Calculated properties

Task: estimate the DFT (LDA) result for rutile TiO2 with 1 Al for Ti and 1 Ta for Ti in 8 formula units (lowest arrangement found, (110) film at +2% biaxial strain, space group P1, the ideal rutile cell's axes a ≤ b, single domain at 0 K and fixed strain) (remark: the same calculation in r2SCAN+rVV10 missed its lab check; for one orientation of the dopants; seems to include a switch that may be irreversible; the cell is polar, so this may be a frozen ferroelectric's response; r2SCAN+rVV10 missed a lab check of how strain shifts anatase's soft mode; undoped rutile TiO2 comes out much too soft).
Answer: P_ind normal to the film (E = 1 MV/cm, softer sense) 16.77 μC cm⁻² and out-of-plane energy storage density at 1 MV/cm (softer polarity) 4.58 J/cm³

Q: What does HSE06 on r2SCAN geometries give for an O atom (bonded to 1 In, 1 Ga and 1 Zn at 1.86 to 2.05 Å) in amorphous InGaZnO4 of low density (4.75 g/cm³) (defect-free, quenched sample 5) (remark: such values missed their lab check; a learned potential made the glass)?
A: The C_Q(¹⁷O) is 5.74 MHz.

Q: What does PBE0-D3(BJ)//ωB97X-D3(BJ) give for formation of C3H5⁻ (allyl anion) and neutral Mn by DEA to gaseous Mn(allyl) (remark: not checked against measurements)?
A: The 0 K thermochemical threshold energy is 0.88 eV.

Task: estimate the scalar-relativistic MP2 result for the Ni–Bi pair (neutral atoms, isolated) (lowest electronic state found, head-on collision, by centre-of-mass energy) (remark: not checked against measurements; lacks spin-orbit coupling, which matters here; far from CCSD(T), as second order isn't enough).
Answer: r_min(E = 1 eV) 1.766 angstrom, r_min(E = 3 eV) 1.699 angstrom and r_min(E = 10 eV) 1.587 angstrom

Task: estimate the hybrid DFT (HSE06) result for substitutional Cl at the O site in a-InGaZnO with In:Ga:Zn = 1:3:6 (at an O site originally bonded to Ga at 1.85 Å, Zn at 1.96 Å, Zn at 2.05 Å, In at 2.63 Å) (remark: a learned potential made the glass; not checked against measurements; one site in one model).
Answer: transition level ε(+1/−1) measured down from the CBM -0.68 eV

Q: What does ωB97M-V//ωB97X-D3(BJ) give for gaseous Si(SiH3)F3 (name: trifluoro(silyl)silane) (remark: the ion is at best metastable)?
A: The Si 3p AO contribution to the excess-electron MO (optimized anion) is 45 %, the Si 3s AO contribution to the excess-electron MO (optimized anion) is 25 %, the H 1s AO contribution to the excess-electron MO (optimized anion) is 12 %, the F 2p AO contribution to the excess-electron MO (optimized anion) is 7 %, the excess-electron orbital weight outside the occupied free-atom shells (relaxed anion) is 9 % and the RMS orbital radius of the additional electron in the relaxed negative ion is 2.2 angstrom.

Task: estimate the LAK with a full core hole on r2SCAN geometries result for the O atom (of those within 4 Å) whose 1s level changes most at an O vacancy (charge 0) in Ga2O3 in the amorphous state (remark: such values missed their lab check; a learned potential made the glass; some sites include a lasting rearrangement of the glass).
Answer: O K-edge NEXAFS centroid position (528 to 548 eV, broadened by 1 eV, energy axis calibrated on the experimental ZnO peak, mean of 17 absorbing sites) 538.75 eV, O K-edge absorption centroid (528–548 eV, 1 eV broadening, calibrated to the measured ZnO peak, minimum over 17 sites) 538.25 eV, center of gravity of the O K-edge absorption spectrum between 528 and 548 eV (broadened by 1 eV, calibrated against the measured peak of ZnO, highest of 17 sites) 539.22 eV, 1σ spread of the O K-edge absorption centroid over 17 sites 0.31 eV, intensity-weighted mean energy of O K-edge absorption in the 528–548 eV range, averaged over the 12 sites where the absorber bonds to 3 Ga, with spectra broadened by 1 eV and calibrated to the measured peak of ZnO 538.77 eV and intensity-weighted mean energy of O K-edge absorption in the 528–548 eV range, averaged over the 3 sites where the absorber bonds to 4 Ga, with spectra broadened by 1 eV and calibrated to the measured peak of ZnO 538.85 eV

Q: What does r2SCAN-D4/SMD//B3LYP-D4 with no outer waters give for [Ru(H2O)6]³⁺(aq) + C6H4N3⁻(aq) ⇌ [Ru(C6H5N3)(OH)(H2O)4]²⁺(aq) + H2O (ligand, in any protonation state: benzotriazole) (remark: the same calculation in ωB97M-V/SMD missed its lab check; the method's mean absolute error on like measurements is 8.8 log units)?
A: The log₁₀ K_bind (25 °C) is 29.5.

Task: estimate the r2SCAN+rVV10 result for a free-standing (001) film of 6 cation layers cut from polar orthorhombic (Pca21) Hf0.5Zr0.5O2 (polar axis c, Hf and Zr in alternate planes, 1×2 cell, with 3 × (OH⁻ added on the positive face and H⁺ added on the negative face) per 53 Å² cell) (remark: not checked against measurements).
Answer: relative change in interlayer spacing from the bulk value for cation layers 1 and 2 (layer 1 at the positive face of the polarisation) 0.2 %, relative change in interlayer spacing from the bulk value for cation layers 2 and 3 (layer 1 at the positive face of the polarisation) 0.2 %, relative change in interlayer spacing from the bulk value for cation layers 3 and 4 (layer 1 at the positive face of the polarisation) 0.3 %, relative change in interlayer spacing from the bulk value for cation layers 4 and 5 (layer 1 at the positive face of the polarisation) 0.4 % and relative change in interlayer spacing from the bulk value for cation layers 5 and 6 (layer 1 at the positive face of the polarisation) 0.2 %

Q: What does r2SCAN+rVV10 give for 5 Al atoms clustered on an α-cristobalite SiO2(101) surface having 4.9 single surface hydroxyls (one OH per Si) per nm² (unreacted with the surface) (remark: this method missed its lab check; may include a change of the surface itself; rests on an intact structure that is metastable against reacting with the surface)?
A: The energy of the heaped or upright form less the flat-lying form is -0.06 eV.

Task: estimate the RPBE//rev-vdW-DF2 result for BH2 on the (0001) surface of ruthenium precovered with 11.8 fluorine atoms per nm² (1.02 nm² cell) (remark: the same calculation in rev-vdW-DF2 missed its lab check on clean surfaces).
Answer: energy of formation from BH3(g) and H2(g) -0.46 eV and E_ads − E_ads(clean surface), positive if weaker 1.32 eV

Task: estimate the DFT (r2SCAN) result for an O atom (neighbours Ga at 1.82 Å (which has 4 O), Ga at 1.86 Å (4 O), In at 2.16 Å (4 O); 2.82 Å from the defect) at interstitial H (charge -1; as H on metal; nearest metals In at 1.7 Å, Ga at 2.5 Å, Ga at 2.6 Å, Zn at 3.2 Å and Ga at 3.3 Å) in amorphous In-Ga-Zn oxide (In:Ga:Zn = 2:2:1) (remark: such values missed their lab check; a learned potential made the glass; usually not the lowest form at this charge; includes a lasting rearrangement of the glass).
Answer: C_Q(¹⁷O) 5.68 MHz and ηQ 0.44

Task: estimate the DFT (LDA) result for boron- and lutetium-codoped wurtzite AlN, with 8.33% and 8.33% of cation sites occupied, respectively (stress-free, one quasi-random Al40B4Lu4N48 cell) (remark: the same calculation in r2SCAN+rVV10 missed its lab check).
Answer: ε∞ (E ⊥ c) 4.87 and ε∞ parallel to c 5.01

Task: estimate the harmonic transition-state theory on RPBE//rev-vdW-DF2 result for the reaction chd* → cyclo[CH2CHCHCHCHCH]* + H* on N/Ti-terminated TiN(100) (chd: 1,3-cyclohexadiene).
Answer: log₁₀(k_−1/s⁻¹), reverse step, per site with θ = 1 for each reacting adsorbate, T = 300 °C 5.3 and reactive sticking coefficient at 300 °C (log10) -18.3

Task: estimate the rev-vdW-DF2//r2SCAN+rVV10 result for the reaction Si2H6(g) + H* → Si2H5* + H2(g) (exchange with a surface group; the molecule's Si atom gives one of its own H atoms to the leaving group, and takes the surface's) at a surface Si atom at a step's edge on Si(001)-(2×1)-H surface with SB steps (unrebonded) (4.73 nm² cell) (remark: not checked against measurements).
Answer: ΔE‡ (from the adsorbed state) 2.01 eV, ΔETS with reactants at infinite separation as reference 1.68 eV, ΔE‡_rev (adsorbed products) 1.89 eV and overall reaction barrier, maximum energy rise from any state to a subsequent state, including product desorption 2.01 eV

Q: What does B2GP-PLYP-D3(BJ)//ωB97X-D3(BJ) give for the gas-phase dissociative ionization e⁻ + CH2=C=O → CO⁺ + CH2 + 2 e⁻ (parent molecule: ketene) (remark: this method's mean absolute error is over its lab check's limit)?
A: The 0 K thermochemical threshold energy is 17.41 eV.

Q: What does transition-state theory on r2SCAN+rVV10 (no better than guessing on published processes) give for the initial uptake of RuO4 after the inhibitor N,N-dimethylaniline (100 Pa; a full layer wherever it stays) on clean (100) face of TiN versus amorphous Si3N4 carrying 4.3 NH2 and 4.3 NH groups per square nanometer (precursor at 10 Pa) (remark: this method missed its lab check on sticking probabilities; first steps on ideal surfaces, not a film's selectivity; one patch of a glass that a learned potential made; the limits are for a further step that takes 1 s or no time; the slab has a lower form; this approach missed its lab check on selectivity)?
A: The lower bound on log₁₀(r_TiN(100)/r_Si3N4) at 150 °C is 7.5, the lower bound on log₁₀(r_TiN(100)/r_Si3N4) at 250 °C is 6.9, the lower bound on log₁₀(r_TiN(100)/r_Si3N4) at 350 °C is 6.4, the upper limit of the base-10 logarithm of the uptake rate on TiN(100) relative to Si3N4 at 150 °C is 10.4, the upper limit of the base-10 logarithm of the uptake rate on TiN(100) relative to Si3N4 at 250 °C is 9.2 and the upper limit of the base-10 logarithm of the uptake rate on TiN(100) relative to Si3N4 at 350 °C is 8.4.

Q: What does rev-vdW-DF2 give for the surface step MoOCl4* + Si* ⟶ MoOCl3* + SiCl* on Mo3Si(110) terminated by Si (remark: this method puts whole depositions too far uphill)?
A: The reaction energy for separately adsorbed reactants and products is -0.31 eV.

Q: What does PBE0-D3(BJ) on r2SCAN+rVV10 geometries give for the reaction P=O + HF → P(F)-OH of one molecule with one P=O bond in borophosphosilicate glass (BPSG) with 3 B and 2 P atoms per 14 Si atoms (Si28B6P4O75 cell) (at one 1.45 Å bond picked as typical, with the attacked P bonded to O at 1.45, O at 1.54, O at 1.57 and O at 1.60 Å, and the double bond's O to 1 P) (remark: the glass is a bond-switching model; the highest of 2 saddles)?
A: The calculated electronic gap of the cell at k = 0 in the transition state (TS) is 7.84 eV.

Task: estimate the rev-vdW-DF2 result for subsurface S_i in CoSi2(111) (Si termination) (2.0 S atoms/nm², most stable site up to 2.58 Å deep) (remark: metastable, as a structure with a displaced host atom lies over 1 eV lower).
Answer: S height above the topmost atoms of the clean surface -1.87 angstrom, nearest S–Si separation 2.12 angstrom, nearest S–Co separation 2.21 angstrom and Bader charge on S -1.09 e

Q: What does DFT (r2SCAN) give for an O atom (bonded to 1 In and 3 Zn at 1.94 to 2.21 Å) in amorphous In-Ga-Zn-O (In:Ga:Zn = 1:1:2) (defect-free, quenched sample 4) (remark: such values missed their lab check; a learned potential made the glass)?
A: The C_Q(¹⁷O) is 1.60 MHz and the ηQ is 0.53.

Q: What does a collision-limit estimate on PBE0-D3(BJ) give for the gas-phase reaction WCl4(NH2)2 → WCl3(NH2)2 + Cl (remark: not checked against measurements)?
A: The log10 of an upper bound on the high-pressure rate constant in s⁻¹ at 200 °C is -5.5, the log10 of an upper bound on the high-pressure rate constant in s⁻¹ at 300 °C is -1.4 and the log10 of an upper bound on the high-pressure rate constant in s⁻¹ at 400 °C is 1.4.

Task: estimate the HSE06 on r2SCAN geometries result for an H atom (of a hydroxyl; nearest O at 0.987 and 1.69 Å; its O has Ga at 1.87 Å (which has 4 O), Zn at 1.98 Å (4 O)) at interstitial H (charge +1; as a hydroxyl; nearest metals Zn at 2.4 Å, Ga at 2.4 Å, In at 2.4 Å, Ga at 2.8 Å and In at 2.8 Å) in amorphous In-Ga-Zn-O (In:Ga:Zn = 1:2:1) (remark: such values missed their lab check, which had only other elements; a learned potential made the glass).
Answer: C_Q (e²qQ/h) of ²H 0.220 MHz and ηQ 0.12

Q: What does DFT-PBEsol give for (Ga, Ta) co-doped anatase TiO2 (4 Ga_Ti + 4 Ta_Ti in 8 f.u.) (lowest arrangement found, stress-free, space group P2/c, the ideal anatase cell's axes a ≤ b) (remark: the same calculation in r2SCAN+rVV10 missed its lab check)?
A: The soft-mode frequency (E ∥ a) is 241 cm^-1, the b-axis soft-mode frequency is 241 cm^-1, the frequency of the c-polarised soft phonon is 286 cm^-1, the soft-mode fraction of the ionic dielectric constant along a is 0.11, the soft-mode dielectric strength normalised to the sum over all polar phonons (E ∥ b) is 0.11 and the fraction of the c-axis ionic permittivity due to the soft mode is 0.11.

Q: What does DD-r2SCAN give for interstitial B in 4H-SiC [P63mc] (net spin 0 μB at charge +3 and 1 μB at charge +2, in a metastable form at charge +3)?
A: The transition level ε(+3/+2) measured from the VBM is 0.84 eV and the transition level ε(+3/+2) measured down from the CBM is 2.66 eV.

Task: estimate the r2SCAN+rVV10 result for the SiCl4/β-Mo2N(001) adsorption system, bare surface (coverage 0.69 per nm², reacted: split into SiCl2 (on Mo) and 2 × Cl (on Mo), 2 Si-Cl bonds opened) (remark: this method missed its lab check; the surface is metastable, as it has a lower form; other products may be lower).
Answer: reactive chemisorption energy, gas-phase reference (negative = exothermic) -4.74 eV

Task: estimate the r2SCAN+rVV10 result for tBuNH2 adsorbed on bare cubic TaN(100), distorted (coverage 0.65 per nm², intact) (remark: this method missed its lab check; the thin slab distorts; the surface is metastable, as it has a lower form).
Answer: Ead (negative values indicate attraction to the surface) -1.66 eV

Q: What does hybrid DFT (HSE06) give for wurtzite Al0.67Sc0.33N with Ga on 25% of the cation sites (stress-free, one quasi-random Al20Sc16Ga12N48 cell)?
A: The longitudinal acoustic velocity along c (open circuit) is 8.08 km s⁻¹.

Task: estimate the HSE06 on r2SCAN+rVV10 geometries result for a free-standing (011) film of 6 cation layers cut from polar orthorhombic (Pca21) HfO2 (polar axis c, 1×2 cell, with 1 × (O²⁻ added on the positive face and O²⁻ taken off on the negative face) per 74 Å² cell) (remark: not checked against measurements; the k-mesh can miss a band edge).
Answer: EA (bulk band edge, positive polar face) 0.80 eV and bulk-referenced electron affinity (negative polarization face) 1.49 eV

Task: estimate the r2SCAN + Boltzmann transport with electron-phonon scattering result for L12 ScPt3 [Pm-3m, No. 221] (remark: this method missed its lab check).
Answer: phonon-limited electrical resistivity at 295 K 16.0 uOhm cm and electron mean free path λ at 295 K, from the ρλ product and the phonon-limited resistivity 6.34 nm

Q: What does ωB97M-V/SMD//B3LYP-D4 give for the aqueous cleavage of the Si-F bond of Si(OSiH3)3-F (a cluster model of fluorinated SiO2) by water (helped by F⁻) (3 further explicit waters, etchant at 1 mol/L, associative path) (remark: this method missed its lab check)?
A: The gas-phase electronic contribution to ΔG‡ at 25 °C is 65.7 kJ mol⁻¹, the implicit solvation term in ΔG‡ (25 °C) is -6.7 kJ mol⁻¹, the ZPE contribution to ΔG‡ at 25 °C is -5.8 kJ mol⁻¹, the thermal enthalpy part of the Gibbs energy barrier at 25 °C is -2.3 kJ mol⁻¹ and the entropic component of the activation free energy (−TΔS, 25 °C) is 3.6 kJ mol⁻¹.

Q: What does TASK give for V_O with NH added, near the amorphous HfO2/amorphous InGaZn4O7 interface (0.6 Å into the amorphous InGaZn4O7 from interface 1) (remark: one site in one model; a metastable level in HSE06; the glass itself may hold the carrier; the passivant doesn't stay bonded at the defect; the same calculation in HSE06 missed its lab check)?
A: The +2/+1 trap level above the valence band edge of amorphous InGaZn4O7 is 0.40 eV.